formula  case  method  remark  result
near-interface N dangling bond with mixed back bonds (two Ga, one Al) for Si$_{3}$N$_{4}$ on polar-oriented Al$_{0.25}$Ga$_{0.75}$N  0.8 Å into the Al0.25Ga0.75N from interface 2, the N face, (000-1), of Al0.25Ga0.75N against Si3N4, total charge 0, reaction: N-H → bare N + H on a nearby anion  HISS  one path at one site in one model; not checked against measurements  ΔE‡ (forward) 2.14 eV; reverse barrier 1.20 eV; ΔE = E$_{final}$ − E$_{initial}$ 0.95 eV
regular Al–O bond near the a-Al$_{2}$O$_{3}$/monolayer MoS$_{2}$ interface  2.1 Å into the amorphous Al2O3 from interface 1, total charge 0, reaction: among the atoms of Al-O + HF, a step that breaks Al-O, Al-O, Al-O and O-H and forms Al-O, Al-O and O-H  HISS  one path at one site in one model; a more direct path may be much lower; may include a change elsewhere in the stack; not checked against measurements  ΔE‡ (forward) 0.51 eV; reverse barrier 0.87 eV
V_O near the m-HfO$_{2}$(001)/a-SiO$_{2}$ interface  0.6 Å into the amorphous SiO2 from interface 1, total charge +2, reaction: H in the O vacancy + H on a nearby anion → the vacancy + H2  r2SCAN meta-GGA  one path at one site in one model; not checked against measurements  ΔE‡ (forward) 0.58 eV; reverse barrier 1.34 eV; ΔE = E$_{final}$ − E$_{initial}$ -0.76 eV
an N dangling bond (backed by two Ga and one Al) near the interface of SiO2 on the polar faces of Al0.25Ga0.75N  0.8 Å into the Al0.25Ga0.75N from interface 2, the N face, (000-1), of Al0.25Ga0.75N against SiO2, total charge 0, reaction: N-H → bare N + H on a nearby anion  RPBE  one path at one site in one model; not checked against measurements  ΔE‡ (forward) 1.24 eV; reverse barrier 0.18 eV; ΔE = E$_{final}$ − E$_{initial}$ 1.07 eV